When a wurtzite AlN(0001) film sandwiched between two Pt(111) electrodes under short-circuit boundary conditions (8 cation planes thick, fcc Pt strained to fit the film, abrupt single-domain model, with 1/3 N added for each outermost cation at its top interface, polarized away from the top interface) is calculated with PBEsol with a finer k-mesh on r²SCAN+rVV10 geometries (remark: the same calculation in HSE06 missed its lab check; an electrode reconstructed), the electron Schottky barrier height with polarization pointing away from the interface is 2.13 eV, the electron barrier height for polarization directed toward the interface is 3.01 eV, the p-type Schottky barrier with polarisation pointing away from the interface is 2.12 eV and the p-type Schottky barrier with polarisation pointing towards the interface is 1.24 eV.